DFT results

| formula | symmetry | system | method | remark | result |
|---|---|---|---|---|---|
| m-ZrO2 | - | zirconium-site niobium paired with a vacant oxygen site (NbZr–VO), charge +1, on the O site with 3 Zr at 2.05 to 2.16 Å, atom: O with 1 Nb at 1.90 Å and 2 Zr at 2.15 to 2.28 Å, 1.9 Å from the defect | DFT (r2SCAN) | the vacancy's electrons may be shared out unevenly | ground-state Bader charge of O -1.24 e; defect-induced change in the Bader charge on oxygen 0.06 e |
| ZrHfO4 | Pc | zirconium-site aluminum paired with hafnium-site lanthanum (AlZr–LaHf), polar orthorhombic phase, Hf and Zr in alternate (001) planes, charge -2 | DFT (r2SCAN) | - | Bader effective charge of an individual O atom at a distance of 4.2 Å from the defect center -1.35 e; Bader effective charge of an individual Zr atom at a distance of 4.4 Å from the defect center 2.65 e; Bader effective charge of an individual Hf atom at a distance of 4.5 Å from the defect center 2.64 e |
| bare Pd(111) surface | - | O atom (bonded to Ru) of intact adsorbed RuO4, coverage 0.95 per nm² | r²SCAN on r²SCAN+rVV10 geometries | a charge-transfer final state, so the main line may lie higher | net Bader charge of the core-ionized oxygen atom, core-hole charge included -0.50 e; number of electrons gained by the adsorbate on core-hole formation from Bader analysis, which overestimates the charge transfer 0.95 |
| hydroxylated α-Al2O3(0001), with 15.3 bridging OH per nm² | - | surface O atom (bonded to 2 Al, and to Co of the adsorbate; accepting an H bond from O; 0.1 Å below the adsorbate-free surface's top heavy atom) beside the adsorbed product of the step O-H* + CoCp2 → O-Co(C5H5)* + CpH, coverage 0.73 per nm² | r²SCAN on r²SCAN+rVV10 geometries | the program warned about the relaxation's electronic state; the product may have lower forms | Bader charge on O in the ground state -1.50 e; net Bader charge of the core-ionized oxygen atom, core-hole charge included -0.88 e |